First-principles data

At the r²SCAN level, a V_O-N_O pair in GaInO₄Zn [P2/m] (chemically ordered cations, lowest-energy relaxed structure in each charge state) (remark: not checked against measurements) shows a lowest principal value of the elastic dipole (positive if it expands the crystal) (charge -1, Fermi level at the valence band top) of -7.8 eV, a middle principal value of the elastic dipole (positive if it expands the crystal) (charge -1, Fermi level at the valence band top) of -4.5 eV and a highest principal value of the elastic dipole (positive if it expands the crystal) (charge -1, Fermi level at the valence band top) of -3.1 eV. According to DD-r2SCAN, As on N's site in wurtzite GaN [P63mc] (in its lowest form at each charge) (remark: not checked against measurements) has a lowest principal value of the elastic dipole (positive if it expands the crystal) (charge +1, Fermi level at the valence band top) of 17.6 eV, a middle principal value of the elastic dipole (positive if it expands the crystal) (charge +1, Fermi level at the valence band top) of 23.5 eV and a highest principal value of the elastic dipole (positive if it expands the crystal) (charge +1, Fermi level at the valence band top) of 25.0 eV. At the HSE level, Ga on Si's site next to interstitial Li in diamond cubic Si [Fd-3m] (in its lowest form at each charge) shows a lowest principal value of the elastic dipole (positive if it expands the crystal) (charge 0) of 5.1 eV, a middle principal value of the elastic dipole (positive if it expands the crystal) (charge 0) of 5.1 eV and a highest principal value of the elastic dipole (positive if it expands the crystal) (charge 0) of 6.0 eV. According to r²SCAN, the Coᵢ defect in monoclinic HfO₂ [P2₁/c] (in the most stable geometry along its diffusion pathway) (remark: a rival form or path lies close; the supercell may bias an open shell's anisotropy; not checked against measurements) has a lowest principal value of the elastic dipole (positive if it expands the crystal) (charge 0) of 2.3 eV, a middle principal value of the elastic dipole (positive if it expands the crystal) (charge 0) of 5.6 eV and a highest principal value of the elastic dipole (positive if it expands the crystal) (charge 0) of 14.3 eV. At the r²SCAN level, Ge on Y's site in cubic Y2O3 [Ia-3] (in its lowest form at each charge) (remark: not checked against measurements) shows a lowest principal value of the elastic dipole (positive if it expands the crystal) (charge -1, Fermi level at the valence band top) of 2.7 eV, a middle principal value of the elastic dipole (positive if it expands the crystal) (charge -1, Fermi level at the valence band top) of 5.3 eV and a highest principal value of the elastic dipole (positive if it expands the crystal) (charge -1, Fermi level at the valence band top) of 7.5 eV. According to HSE, the S_O defect in monoclinic O₂Zr [P2₁/c] (minimum-energy configuration at every charge state) (remark: the supercell may bias an open shell's anisotropy; not checked against measurements) has a lowest principal value of the elastic dipole (positive if it expands the crystal) (charge -1, Fermi level at the valence band top) of -1.0 eV, a middle principal value of the elastic dipole (positive if it expands the crystal) (charge -1, Fermi level at the valence band top) of 10.5 eV and a highest principal value of the elastic dipole (positive if it expands the crystal) (charge -1, Fermi level at the valence band top) of 22.0 eV. According to DD-r2SCAN, N on O's site in θ-Al2O3 [C2/m] (in its lowest form at each charge) (remark: not checked against measurements) has a lowest principal value of the elastic dipole (positive if it expands the crystal) (charge -1, Fermi level at the valence band top) of 3.6 eV, a middle principal value of the elastic dipole (positive if it expands the crystal) (charge -1, Fermi level at the valence band top) of 4.8 eV and a highest principal value of the elastic dipole (positive if it expands the crystal) (charge -1, Fermi level at the valence band top) of 5.8 eV. According to DD-r2SCAN, an Oᵢ-Hᵢ pair in alpha-quartz O₂Si [P3₂21] (minimum-energy configuration at every charge state) (remark: not checked against measurements) has a lowest principal value of the elastic dipole (positive if it expands the crystal) (charge +1, Fermi level at the valence band top) of 0.4 eV, a middle principal value of the elastic dipole (positive if it expands the crystal) (charge +1, Fermi level at the valence band top) of 1.9 eV and a highest principal value of the elastic dipole (positive if it expands the crystal) (charge +1, Fermi level at the valence band top) of 4.7 eV. According to r²SCAN, a V_N-B_Al pair in wurtzite AlN (minimum-energy configuration at every charge state) (remark: not checked against measurements) has a lowest principal value of the elastic dipole (positive if it expands the crystal) (charge -1, Fermi level at the valence band top) of -16.2 eV, a middle principal value of the elastic dipole (positive if it expands the crystal) (charge -1, Fermi level at the valence band top) of -0.4 eV and a highest principal value of the elastic dipole (positive if it expands the crystal) (charge -1, Fermi level at the valence band top) of 6.7 eV. According to DD-r2SCAN, C on O's site next to a vacancy of O in HfZrO4 [Pc] (an ordered alloy, in its lowest form at each charge) (remark: not checked against measurements) has a lowest principal value of the elastic dipole (positive if it expands the crystal) (charge 0) of -5.5 eV, a middle principal value of the elastic dipole (positive if it expands the crystal) (charge 0) of 9.1 eV and a highest principal value of the elastic dipole (positive if it expands the crystal) (charge 0) of 14.9 eV. At the DD-r2SCAN level, the Co_C defect in C [Fd3̄m] (minimum-energy configuration at every charge state) shows a lowest principal value of the elastic dipole (positive if it expands the crystal) (charge -1, Fermi level at the valence band top) of 16.3 eV, a middle principal value of the elastic dipole (positive if it expands the crystal) (charge -1, Fermi level at the valence band top) of 30.1 eV and a highest principal value of the elastic dipole (positive if it expands the crystal) (charge -1, Fermi level at the valence band top) of 30.1 eV. At the r²SCAN level, the N_O defect in monoclinic Ga₂O₃ (minimum-energy configuration at every charge state) (remark: not checked against measurements) shows a lowest principal value of the elastic dipole (positive if it expands the crystal) (charge -1, Fermi level at the valence band top) of 3.4 eV, a middle principal value of the elastic dipole (positive if it expands the crystal) (charge -1, Fermi level at the valence band top) of 3.8 eV and a highest principal value of the elastic dipole (positive if it expands the crystal) (charge -1, Fermi level at the valence band top) of 5.4 eV. At the r²SCAN level, Ni on Si's site in 4H-SiC [P63mc] (in its lowest form at each charge) (remark: not checked against measurements) shows a lowest principal value of the elastic dipole (positive if it expands the crystal) (charge -2, Fermi level at the valence band top) of 1.3 eV, a middle principal value of the elastic dipole (positive if it expands the crystal) (charge -2, Fermi level at the valence band top) of 1.3 eV and a highest principal value of the elastic dipole (positive if it expands the crystal) (charge -2, Fermi level at the valence band top) of 14.7 eV. At the DD-r2SCAN level, a V_O-V_O pair in quartz-type GeO₂ (minimum-energy configuration at every charge state) (remark: the supercell may bias an open shell's anisotropy; not checked against measurements) shows a lowest principal value of the elastic dipole (positive if it expands the crystal) (charge -1, Fermi level at the valence band top) of -4.2 eV, a middle principal value of the elastic dipole (positive if it expands the crystal) (charge -1, Fermi level at the valence band top) of -1.9 eV and a highest principal value of the elastic dipole (positive if it expands the crystal) (charge -1, Fermi level at the valence band top) of -1.2 eV. According to GGA-PBEsol, interstitial P in beta-Si3N4 [P63/m] (in the lowest form on its migration path) (remark: not checked against measurements) has a lowest principal value of the elastic dipole (positive if it expands the crystal) (charge -1, Fermi level at the valence band top) of 3.4 eV, a middle principal value of the elastic dipole (positive if it expands the crystal) (charge -1, Fermi level at the valence band top) of 6.8 eV and a highest principal value of the elastic dipole (positive if it expands the crystal) (charge -1, Fermi level at the valence band top) of 8.5 eV.